First-principles data

## Ba5As3H [P63/mcm], in the unit cell of Sr5As3H
PBEsol results
electron effective mass: 0.20 m0

## HfZrSn2O8 [P-4m2]
LAK results
electron effective mass: 0.45 m0

## Al3B4N7 [Cm], at 2 gigapascals
rVV10 results
remark: doubtful
electron effective mass: 0.47 m0

## CsHgAs3O6 [R3], +2% isotropic strain within the (0001) plane
r2SCAN results
remark: doubtful: two programs disagree under PBEsol
electron effective mass: 1.15 m0

## K4HfCO6 [Imm2]
r2SCAN results
electron effective mass: 0.57 m0

## Hf3Si3N8 [C2]
PBEsol results
electron effective mass: 0.63 m0

## W2Mo2S3Se5 [P3m1], -1% isotropic strain within the (0001) plane
GFN1-xTB (tight binding) results
remark: doubtful
electron effective mass: 1.03 m0

## TlReS4 [I41/amd]
SCAN results
electron effective mass: 0.67 m0

## β-tridymite SiO2 [P63/mmc], -3% biaxial strain in the (11-20) plane
PBE+D3(BJ) results
electron effective mass: 1.23 m0
lab value: SiO2 (amorphous): electron mass = 0.5 m_e (film, tunnelling effective mass, thermally grown thin oxide, Fowler-Nordheim tunnelling)

## Sn2BiTaO6 [Amm2]
LDA results
electron effective mass: 0.89 m0

## YSc2Al3N6 [Amm2]
r2SCAN results
electron effective mass: 0.43 m0

## Sn2PF [Pmn21]
optB88-vdW results
electron effective mass: 0.25 m0

## half-Heusler TiPtGe [F-43m], +1.6% biaxial strain in the (001) plane
GLLB-SC results
remark: doubtful
electron effective mass: 0.56 m0

## MgPb4SSe4 [I4mm]
PBE results
electron effective mass: 0.24 m0

## Mg4NSbCl2 [I-4m2]
PBEsol results
electron effective mass: 0.17 m0

## chalcopyrite LiGaTe2
PBE+D3 results
electron effective mass: 0.23 m0